DFT results

formula, case, theory, remark, mean F-Si ICOHP for added F bonded to 1 Si [eV], average covalent bond order ICOBI between F and Si for newly added F bonded to 1 Si
β-Si3N4(10-10) with 1.5 HF/nm² adsorbed on the bare surface, A = 1.32 nm² per surface cell, r2SCAN+rVV10, "a rebuilt layer, which a real surface needn't reach; from a provisional projection", -8.86, 0.67